Calculated properties

We ran HISS on the (100) surface of tetragonal Pb$_4$GeTe$_5$ (I4, no. 79) (15.0 Å thin film) (remark: doubtful: it includes the strain energy of another functional's geometry) and found that its surface energy is 0.23 J/m^2.
When Ru substituting for Cu in spinel GeCu2O4 (I41/amd) (1 in 8) is calculated with r²SCAN+rVV10 (remark: doubtful: it includes the strain energy of another functional's geometry), the ΔE$_{sub}$ is 1.44 eV.
When a neutral O vacancy (site 4 of 10) in triclinic CuLi$_6$B$_4$O$_{10}$ (P1, no. 1) (cell size N$_{atoms}$ = 42) is calculated with HSE (remark: doubtful), the calculated largest energy gap near the Fermi level is 2.167 eV.
We ran HISS on In4Ga2Te3Se3 (Cm) and found that its calculated smallest valence-to-conduction band gap at the same k-point is 1.231 eV.
When a Ga atom occupying a Si lattice site in tetragonal ordered PtCoSi$_{0.5}$Ge$_{0.5}$ (P4mm, no. 99) (site fraction 1/4) is calculated with r²SCAN, the lattice constant a is 3.599 Å, the unit-cell parameter c is 6.179 Å, the avg. dopant–NN distance (9 neighbors) is 2.527 Å and the relative change in volume per atom is 1.261 %.
We ran HSE on InGaAl2Sb4 (Amm2) and found that its calculated largest energy gap near the Fermi level is 1.072 eV and its calculated energy gap between occupied and unoccupied states is 1.072 eV.
When a neutral Sc vacancy (site 1 of 2) in rhombohedral ordered Sc$_{0.5}$Al$_{0.5}$N (R3m, no. 160) (32 atoms per supercell, pure elements as reference) is calculated with LDA (remark: doubtful: it includes the strain energy of another functional's geometry), the formation enthalpy is 10.04 eV.
When tetragonal ZnPt$_2$ScLa (I$\bar{4}$m2, no. 119) is calculated with MS-B86bl (remark: doubtful: it includes the strain energy of another functional's geometry), the formation energy is -0.98 eV/atom.